HSE06 + transition-state theory with r²SCAN prefactors predicts that oxygen vacancy in amorphous mixed Ga–Zn oxide, metal ratio Ga:Zn = 1:5 (remark: a learned potential made the glass; not checked against measurements) has a standard deviation over samples of the activation energy of the defect's diffusivity (charge +2, 100 to 400 °C) of 0.14 eV.
r²SCAN + transition-state theory predicts that H_i in a-Ga-Zn-O (Ga:Zn = 1:2) (remark: a learned potential made the glass; the activation energy is too high, to judge by measurements) has a standard deviation over samples of the activation energy of the defect's diffusivity (charge +1, 100 to 400 °C) of 0.16 eV.